{"compound": "Ba4N4Ti", "space_group": "P-1", "method": "r²SCAN with spin–orbit coupling", "valence spin splitting [meV]": 0.00, "valence spin splitting coefficient α [eV Å]": 0.00, "conduction spin splitting [meV]": 0.00, "conduction spin splitting coefficient α [eV Å]": 0.00}
{"compound": "LiNbO12Te3", "space_group": "P2", "method": "r²SCAN with spin–orbit coupling", "valence spin splitting [meV]": 0.00, "conduction spin splitting [meV]": 0.00}
{"compound": "Rb4Y3InO8", "space_group": "R-3m", "method": "r²SCAN with spin–orbit coupling", "valence spin splitting [meV]": 0.00, "valence spin splitting coefficient α [eV Å]": 0.00, "conduction spin splitting [meV]": 0.00, "conduction spin splitting coefficient α [eV Å]": 0.00}
{"compound": "BrPSi", "space_group": "Pmn21", "method": "r²SCAN with spin–orbit coupling", "valence spin splitting [meV]": 7, "valence spin splitting coefficient α [eV Å]": 0.28, "conduction spin splitting [meV]": 0.00}